Calculated properties

When Ca1 Ge1 Mg1 Si2 in Pm, No. 6 is calculated with r²SCAN+D3(BJ), the energy of mixing ΔE_mix (reference states: CaMgSi3 and CaMgGe3, both in space group Pmn21) is 11.78 meV atom⁻¹.